Simulation summary

the bcc W(110) / 3.5 N atoms per nm² / bcc W(110) junction, listed from the bottom up, close-packed rows parallel; PBEsol + SOC + Landauer transport (remark: the same calculation in r2SCAN missed its lab check on sharp joins of pure metals; an idealized interface); RA 0.797 fΩ m²; mean reflection coefficient for electrons 37.3 %; G/A (Landauer) 0.4678 ×10¹⁵ S/m²
antiphase boundary on (0 0 1) with displacement vector 1/2[1 0 0] in fluorite NiSi2; LAK + Landauer transport (remark: the same calculation in r2SCAN missed its lab check on pure metals' clean boundaries); RA 0.729 fΩ m²; mean reflection coefficient for electrons 26.4 %; G/A (Landauer) 0.3624 ×10¹⁵ S/m²
F-decorated interface (7.8 F/nm²) between two B20 CoSi(001) crystals, bottom-to-top order, close-packed directions parallel; PBEsol + Landauer transport (remark: the same calculation in r2SCAN missed its lab check on sharp joins of pure metals; an idealized interface; sensitive to the cell, as the crystal has few channels; its magnetic state is unsure); RA 51.7 fΩ m²; mean reflection coefficient for electrons 79.5 %; G/A (Landauer) 0.01536 ×10¹⁵ S/m²
the bcc W(110) / 4 atomic planes of Mo2N (fcc metal with ordered N in half of its octahedral holes)(001) / bcc W(110) junction, listed from the bottom up, matched at 8:3:8 surface cells, strained by up to 2.7%, each crystal's close-packed rows turned from the last one's by 8° then 8°; r2SCAN + Landauer transport (remark: this method missed its lab check on sharp joins of pure metals; an idealized interface; a layer is distorted or partly rebuilt); RA 2.59 fΩ m²; mean reflection coefficient for electrons 68.3 %; G/A (Landauer) 0.2635 ×10¹⁵ S/m²